{"compound": "amorphous InGaZnO4", "system": "Zn atom (with a share of the trapped electrons; neighbours O at 1.94, 2.00 and 2.36 Å; nearest metal Ga at 2.42 Å; 1.54 Å from the defect) at an O vacancy (charge 0; the missing O was bonded to 1 Ga and 3 Zn; nearest metals Ga at 1.5 Å, Zn at 1.5 Å, Zn at 2.6 Å, Zn at 2.7 Å and Ga at 3.6 Å)", "method": "LAK on r²SCAN geometries", "remark": "such values missed their lab check; a learned potential made the glass", "C_Q (e²qQ/h) of ⁶⁷Zn [MHz]": 26.9, "asymmetry η_Q of the quadrupole coupling tensor": 0.47}
{"compound": "dried amorphous SiO2 surface exposing strained Si sites (free OH density 1.4 nm⁻²)", "system": "reaction [C6H5N]H* + HfCl4 → [C6H5N]HfCl3* + HCl at a full inhibitor layer of aniline (bound by aniline → C6H6N* + H*; 1.4 per nm²), surface cell area 1.45 nm², p = 10 Pa", "method": "transition-state theory on ωB97M-V//r²SCAN+rVV10", "remark": "not checked against measurements; from a constrained structure, not a true saddle; one patch of a glass that a learned potential made; the slab has a lower form; with estimated vibrations", "log10 of the site-normalized net reaction rate in s⁻¹ at 150 °C, with competing channels neglected": -8.2, "log10 of the site-normalized net reaction rate in s⁻¹ at 250 °C, with competing channels neglected": -5.0, "log10 of the site-normalized net reaction rate in s⁻¹ at 350 °C, with competing channels neglected": -4.3}